Computed values

crystal, space group, functional, remark, formation energy [eV per atom]
K3SbSe3, #160, AM05, doubtful: it includes the strain energy of another functional's geometry, -0.9